We ran DFT-r2SCAN on Ca₂Pt₂P (C2/c) and found that its shear modulus is 33.3 GPa, its modulus of elasticity is 88.5 GPa, its Poisson coefficient is 0.33, its density is 8.34 g/cm^3, its bulk modulus (K) is 84.5 GPa and its elastic anisotropy index Aᵁ is 0.99.

When Co₃Rh₅ (Cmmm) is calculated with DFT-r2SCAN, the magnetization is 1.09 T and the spin polarisation P(E_F) is -30 %.

When YbAgBi (P63mc) is calculated with r²SCAN+rVV10, the absorption cross section per particle volume (C_abs/V) for a small sphere immersed in water, 400 to 700 nm is 7.8 μm²/μm³ and the absorption cross section per particle volume (C_abs/V) for a small sphere immersed in water, 700 to 1350 nm is 4.0 μm²/μm³.

We ran DFT-r2SCAN on BaSn (I41/amd) and found that its shear modulus is 16.6 GPa, its modulus of elasticity is 41.5 GPa, its Poisson coefficient is 0.25, its density is 5.28 g/cm^3, its bulk modulus (K) is 27.9 GPa and its elastic anisotropy index Aᵁ is 0.51.